compound & symmetry & method & remark & magnetization M [μB per atom] \\
\hline
Cs3Bi3O8 & P-3m1 & r2SCAN+D3 & - & 0.00 \\
orthorhombic sodium metavanadate (NaVO3) & No. 63 & r²SCAN & - & 0.00 \\
orthorhombic MnU2O6 & No. 71 & r2SCAN+rVV10 & - & 0.00 \\
tetragonal BaSrScSbO6 & No. 82 & HSE & - & 0.00 \\
tetragonal LaFeTh2N5 & No. 140 & r²SCAN & the magnetic order is undecided & 0.00 \\
orthorhombic WOs & No. 62 & GGA-PBE & - & 0.00 \\
rhombohedral Li2ReO3 & No. 167 & r²SCAN & - & 0.00 \\
tetragonal LiAg2SO4 & No. 139 & r2SCAN+D4 & - & 0.00 \\
Ti2NCl2 MXene & - & r2SCAN+rVV10 & - & 0.00 \\
brownmillerite-type La2Co2O5 & - & r2SCAN+U & - & 0.00 \\
Li2Be2O3 & Pnnm & r²SCAN & - & 0.00 \\
hexagonal NaPt3Tl2 & No. 194 & r2SCAN+rVV10 & - & 0.00 \\
orthorhombic Be2MnO3 & No. 44 & r²SCAN & - & 0.00 \\
Ba2GdBiO6 & Fm-3m & r²SCAN & the magnetic order is undecided & 0.00 \\
tetragonal lithium aluminate (LiAlO2) & No. 129 & r²SCAN & - & 0.00 \\
corundum-type indium oxide & - & HSE & - & 0.00 \\